Calculated properties

Within DFT-r2SCAN, an O atom (bonded to 1 In, 1 Ga and 1 Zn; to 1 In, 1 Ga and 2 Zn without the defect; 3.98 Å from the defect) at interstitial H (charge -1; as a hydroxyl; nearest metals Zn at 2.3 Å, Zn at 2.4 Å, Ga at 2.5 Å, Ga at 2.6 Å and In at 2.6 Å) in amorphous InGaZnO_x (In/Ga/Zn molar ratio 3/1/1) (remark: not checked against measurements; a learned potential made the glass; it may ionize in a larger cell; metals trap two of the electrons, and in HSE06 such forms are almost never as stable as charge +1; without the cell's charged background, about 0.2 eV higher per unit of positive charge; with the core hole its sign may differ) is found to have an O 1s binding energy shift without final-state effects, relative to the O average in the defect-free film of -0.28 eV and a change in the atom's initial-state O 1s binding energy on introducing the defect of -0.78 eV.
the gas-phase dissociative electron attachment e⁻ + ZnH(OH) → Zn(OH) + H⁻ was studied in ωB97M-V//ωB97X-D3(BJ) (remark: not checked against measurements), where its thermodynamic energy threshold E_thr at 0 K equals 2.74 eV.